- La₄CuO₇ (C2/m, no. 12): DFT-r2SCAN EFG Vzz (Cu) -3.27 ×10²¹ V/m², η of the EFG at Cu 0.89, unsigned quadrupole coupling constant (QCC) of Cu 17.4 MHz, highest zero-field quadrupole resonance frequency of the Cu nuclei 9.77 MHz
- Pd₂Pt₂Au₃ (C2/m, no. 12): DFT-r2SCAN resistivity–mean free path product along the worst axis 16.2 ×10⁻¹⁶ Ω m²
- BaBiF₆ (R3̄m, no. 166): DFT-r2SCAN average volume per atom 16.4 A^3/atom
- NiRuAl₂ (P4/mmm, no. 123): DFT-r2SCAN perceptual lightness L* 73, CIELAB red-green coordinate a* 5, color parameter b* 5, CIELAB chroma C* 7
- Ag₆SeSCl₂ (P1, no. 1): DFT-r2SCAN mean Ag Bader volume 20.0 Å^3, mean Se Bader volume 24.7 Å^3, mean S Bader volume 21.1 Å^3, mean Cl Bader volume 24.8 Å^3
- CuNiGeS₄ (Imma, no. 74): DFT-HSE06 computed energy band gap 0.00 eV
- Sr₅Bi₂As (Pnma, no. 62): r²SCAN+rVV10 unsigned quadrupole coupling constant (QCC) of As 39.5 MHz, highest zero-field quadrupole resonance frequency of the As nuclei 19.7 MHz
- C₁₆H₁₂BrN (C2, no. 5): DFT-HSE06 computed smallest valence-to-conduction band separation at the same k-point 4.78 eV, computed Eg (with SOC) 4.73 eV